First-principles data

Crystal	Case	Theory	Remark	Maximum cross-section σ_max of the 1st of 2 O K-edge absorption peaks [Mb]	Peak absorption cross section at the oxygen K edge (2nd peak out of 2) [Mb]
amorphous InGaZnO4 with a low mass density of 4.75 g cm⁻³	O atom (neighbours Ga at 1.87 Å (which has 5 O), Ga at 1.87 Å (4 O), Ga at 1.96 Å (5 O)), non-defective cell, melt-quench realization 7, spectrum broadened by 1 eV, photon energies calibrated using the experimental ZnO peak	r2SCAN with a full core hole	not checked against measurements; a learned potential made the glass	1.32	1.08